DFT results

- ScAuGa (P63/mmc), (11-20) surface, 6.6 Å film: PET-OMat-S (machine-learned potential) specific surface energy 1.34 J m-2
- hexagonal ScSe (11-20) surface (P-6m2), film 16.3 angstroms in thickness: rMS-RPBEl (remark: doubtful: it includes the strain energy of another functional's geometry) specific surface energy 0.72 J m-2
- rhombohedral RhSr$_{2}$Zn (11-20) surface (R3m), film 6.5 angstroms in thickness: DFT-PBEsol specific surface energy 0.75 J m-2
- tetragonal CuHfPd (110) surface (P4/mmm), film 9.5 angstroms in thickness: DFT (LDA) (remark: doubtful: it includes the strain energy of another functional's geometry) specific surface energy 1.87 J m-2
- rock-salt SbU (001) surface, film 15.2 angstroms in thickness: DFT-r2SCAN specific surface energy 0.79 J m-2
- rhombohedral ordered Ta$_{0.5}$Nb$_{0.5}$C (11-20) surface (R3m), film 7.7 angstroms in thickness: HSE12s+SOC (remark: doubtful: it includes the strain energy of another functional's geometry) specific surface energy 3.73 J m-2
- rhombohedral IrRbTe$_{2}$ (11-20) surface (R-3m), film 4.1 angstroms in thickness: DFT-PBEsol specific surface energy 0.53 J m-2
- cubic AlIrMgTi (110) surface (F-43m), film 17.5 angstroms in thickness: r2SCAN+SOC specific surface energy 1.92 J m-2
- tetragonal AlNb$_{2}$Ru$_{3}$ (110) surface (P4/mmm), film 8.7 angstroms in thickness: DFT-HSE06 (remark: doubtful: it includes the strain energy of another functional's geometry) specific surface energy 2.24 J m-2
- orthorhombic Al$_{5}$Cu (110) surface (Pmmm), film 11.2 angstroms in thickness: mBEEF (remark: doubtful: it includes the strain energy of another functional's geometry) specific surface energy 0.82 J m-2
- tetragonal Cu$_{3}$Pt$_{4}$W (100) surface (I4/mmm), film 7.8 angstroms in thickness: BEEF-vdW (remark: doubtful: it includes the strain energy of another functional's geometry) specific surface energy 1.95 J m-2
- CsAgCl2 (P4/nmm), (100) surface, 12.4 Å film: DFT-PBEsol specific surface energy 0.19 J m-2
- cubic LiNi$_{2}$Si (110) surface (Fm-3m), film 3.9 angstroms in thickness: r2SCAN+rVV10 specific surface energy 1.41 J m-2
- tetragonal CeScSi (001) surface (I4/mmm), film 7.8 angstroms in thickness: DFT-r2SCAN (remark: doubtful) specific surface energy 0.77 J m-2
- tetragonal CaRh$_{5}$Y$_{4}$ (101) surface (P4/mmm), film 10.0 angstroms in thickness: LDA (VWN) (remark: doubtful: it includes the strain energy of another functional's geometry) specific surface energy 1.88 J m-2
- hexagonal CSSc$_{2}$ (11-20) surface (P6$_{3}$/mmc), film 5.1 angstroms in thickness: DFT-PBEsol specific surface energy 1.98 J m-2